Simulation summary

Within GGA-PBEsol, MgHg2SSe2 (Cmc21, No. 36) is found to have a heat of formation of -0.56 eV/atom.